DFT results

Within LDA on r2SCAN+rVV10 geometries, a freestanding (100)-oriented ZrO2 thin film 6 cation layers thick, cut from the ferroelectric orthorhombic Pca2_1 phase (polarization axis c, 1×2 in-plane supercell, no surface passivation, 1 Zr replaced by Mg plus 1 O vacancy per 51 Å², substitution in the cation layer nearest the surface) (remark: not checked against measurements; the doped film is only metastable) is found to have a solution energy (taking up rock-salt MgO and giving off monoclinic ZrO2) of 0.037 eV per Mg and a change on doping in the vacuum-level step (face near the dopants minus far face) of -0.02 eV.